Compound	Case	Theory	Remark	Result
gas-phase reaction Mo(NMe2)5 → MoH(NMe2)4 + MeN=CH2	-	ωB97M-V//PBE0-D3(BJ)	not checked against measurements	activation enthalpy at 298 K (one step) 117.7 kJ/mol; Gibbs energy of activation at 298 K and 1 bar (one step) 118 kJ/mol; Gibbs energy of activation at 500 K and 1 bar (one step) 118 kJ/mol; Gibbs energy of activation at 700 K and 1 bar (one step) 117 kJ/mol
gas-phase reaction Si2H6 + HF → SiH2(SiH3)F + H2	-	ωB97M-V//PBE0-D3(BJ)	not checked against measurements; the barrier from the reactants' complex may be much higher	activation enthalpy at 298 K (one step, from separated reactants) 128.2 kJ/mol; Gibbs energy of activation at 298 K and 1 bar (one step, from separated reactants) 163 kJ/mol; Gibbs energy of activation at 500 K and 1 bar (one step, from separated reactants) 188 kJ/mol; Gibbs energy of activation at 700 K and 1 bar (one step, from separated reactants) 213 kJ/mol
the gas-phase reaction Ti(C5Me5)(OMe)3 + NH3 → Ti(NH2)(OMe)3 + C5Me5H	-	ωB97M-V//PBE0-D3(BJ)	not checked against measurements; the barrier from the reactants' complex may be much higher	activation enthalpy at 298 K (one step, from separated reactants) 168.6 kJ/mol; Gibbs energy of activation at 298 K and 1 bar (one step, from separated reactants) 206 kJ/mol; Gibbs energy of activation at 500 K and 1 bar (one step, from separated reactants) 236 kJ/mol; Gibbs energy of activation at 700 K and 1 bar (one step, from separated reactants) 266 kJ/mol
gas-phase reaction Ni(dmamp)2 + NH3 → Ni(NH2)(dmamp) + Hdmamp	dmamp: 1-dimethylamino-2-methyl-2-propoxo	ωB97M(2)//PBE0-D3(BJ)	not checked against measurements; the saddle lies below the separated products; far from the other functionals; a ground state's spin is unsure; the products need a change of spin; the barrier from the reactants' complex may be much higher	activation enthalpy at 298 K (one step, from separated reactants) 120.0 kJ/mol
gas-phase reaction Si(CH3)3(NHSi(CH3)3) + cyclo[NHSiH2NHSiH2] → Si(CH3)3(cyclo[NSiH2NHSiH2]) + Si(CH3)3(NH2)	second reactant: a molecular model of a silazane ring of two Si; surface modeled: silicon nitride	PBE0-D3(BJ)//ωB97X-D3(BJ)	not checked against measurements; a structure keeps a stray imaginary mode	activation enthalpy at 298 K (from separated reactants, singlet path) 128.3 kJ/mol
the gas-phase abstraction SiH2Cl2 + CH3 → SiHCl2 + CH4	-	ωB97M-V//ωB97X-D3(BJ)	this method missed its lab check on activation energies	activation enthalpy at 298 K (from separated reactants, doublet path) 26.6 kJ/mol
gas-phase reaction SeH(SH) → Se + H2S	-	PBE0-D3(BJ)	not checked against measurements; the saddle lies below the separated products; the products need a change of spin	activation enthalpy at 298 K (one step) 154.8 kJ/mol; activation entropy at 298 K and 1 bar (one step) -3 J/(mol K)
gas-phase oxidative addition Rh(C2H4)2(acac) + NH3 → RhH(C2H4)2(acac)(NH2)	acac: acetylacetonate	PBE0-D3(BJ)//ωB97X-D3(BJ)	the same calculation in ωB97M-V missed its lab check on activation energies	activation enthalpy at 298 K (from separated reactants, singlet path) 157.3 kJ/mol
the gas-phase reaction AlEt3 → AlHEt2 + C2H4	-	r2SCAN-D4//PBE0-D3(BJ)	the same calculation in ωB97M-V missed its lab check; the saddle lies below the separated products	activation enthalpy at 298 K (one step) 105.6 kJ/mol
the gas-phase abstraction TiCpCl3 + H → TiCpCl2 + HCl	-	PBE0-D3(BJ)//ωB97X-D3(BJ)	the same calculation in ωB97M-V missed its lab check on activation energies	activation enthalpy at 298 K (from separated reactants, doublet path) 12.2 kJ/mol
the gas-phase reaction SiH3(OCH2CF3) → SiH2 + CF3CH2OH	-	CCSD(T)//PBE0-D3(BJ)	not checked against measurements	activation enthalpy at 298 K (one step) 325.8 kJ/mol
gas-phase reaction Ru(EtCp)Et(CO)2 → Ru(EtCp)H(CO)2 + C2H4	-	ωB97M-V//PBE0-D3(BJ) in PySCF	not checked against measurements	activation enthalpy at 298 K (one step) 196.6 kJ/mol
gas-phase reaction GaH2(SMe) → GaH + MeSH	-	ωB97M-V//PBE0-D3(BJ)	not checked against measurements	activation enthalpy at 298 K (one step) 227.3 kJ/mol; Gibbs energy of activation at 298 K and 1 bar (one step) 227 kJ/mol; Gibbs energy of activation at 500 K and 1 bar (one step) 227 kJ/mol; Gibbs energy of activation at 700 K and 1 bar (one step) 227 kJ/mol
gas-phase addition of SiH4 to MoOF4 to form Mo(SiH3)(OH)F4	-	PBE0-D3(BJ)//ωB97X-D3(BJ)	not checked against measurements	activation enthalpy at 298 K (from separated reactants, singlet path) 209.5 kJ/mol
the gas-phase oxidative addition Ru(tmm)(CO)2 + HI → RuH(tmm)I(CO)2	tmm: trimethylenemethane	PW6B95-D3(BJ)//ωB97X-D3(BJ)	the same calculation in ωB97M-V missed its lab check on activation energies; the saddle lies below the product	activation enthalpy at 298 K (from separated reactants, singlet path) -52.7 kJ/mol
gas-phase reaction Sc(vinyl)3 → ScH(vinyl)2 + C2H2	-	PBE0-D3(BJ)	not checked against measurements; the saddle lies below the separated products	activation enthalpy at 298 K (one step) 156.6 kJ/mol; activation entropy at 298 K and 1 bar (one step) -5 J/(mol K)
gas-phase reaction Y(MeCp)3 + NH3 → Y(MeCp)2(NH2) + MeCpH	-	ωB97M-V//PBE0-D3(BJ)	not checked against measurements; the saddle lies below the separated products; the barrier from the reactants' complex may be much higher	activation enthalpy at 298 K (one step, from separated reactants) 61.0 kJ/mol; Gibbs energy of activation at 298 K and 1 bar (one step, from separated reactants) 103 kJ/mol; Gibbs energy of activation at 500 K and 1 bar (one step, from separated reactants) 132 kJ/mol; Gibbs energy of activation at 700 K and 1 bar (one step, from separated reactants) 161 kJ/mol
gas-phase reaction HfCp(NMe2)3 + HF → HfCpF(NMe2)2 + HNMe2	-	ωB97M(2)//PBE0-D3(BJ)	not checked against measurements; the reactants first form a complex; the barrier from the reactants' complex may be much higher	activation enthalpy at 298 K (one step, from separated reactants) -49.8 kJ/mol
the gas-phase reaction V(OEt)4 → V(OH)(OEt)3 + C2H4	-	r2SCAN-D4//PBE0-D3(BJ)	not checked against measurements	activation enthalpy at 298 K (one step) 228.7 kJ/mol
the gas-phase reaction Pb(OMe)2 → PbH(OMe) + HCHO	-	r2SCAN-D4//ωB97M-V	not checked against measurements; the saddle lies below the separated products	activation enthalpy at 298 K (one step) 119.2 kJ/mol
gas-phase addition of H2O to MoO2Br2 to form MoO(OH)2Br2	-	PBE0-D3(BJ)//ωB97X-D3(BJ)	not checked against measurements	activation enthalpy at 298 K (from separated reactants, singlet path) 67.3 kJ/mol
gas-phase reaction TaO(OiPr)3 → TaO(OH)(OiPr)2 + propene	-	ωB97M-V//PBE0-D3(BJ)	not checked against measurements	activation enthalpy at 298 K (one step) 240.9 kJ/mol; Gibbs energy of activation at 298 K and 1 bar (one step) 233 kJ/mol; Gibbs energy of activation at 500 K and 1 bar (one step) 227 kJ/mol; Gibbs energy of activation at 700 K and 1 bar (one step) 222 kJ/mol
the gas-phase reaction B(nPr)3 → BH(nPr)2 + propene	-	r2SCAN-D4//ωB97M-V	the same calculation in ωB97M-V missed its lab check; the saddle lies below the separated products	activation enthalpy at 298 K (one step) 111.0 kJ/mol
gas-phase reaction BBr3 + HI → BBr2I + HBr	-	PW6B95-D3(BJ)//ωB97X-D3(BJ)	the same calculation in ωB97M-V missed its lab check on activation energies	activation enthalpy at 298 K (from separated reactants, singlet path) 84.3 kJ/mol